Computed values

Compound  Space group  System  Method  PBEsol energy relative to the lower-energy structure in its trial report [meV per atom]
Li3P  Fm-3m  compare: structure  PBEsol against the same structure  21
TiGeSb  Pnma  compare: structure  PBEsol against the same structure  43
VNa3O4  Pnma  compare: structure  PBEsol against the same structure  26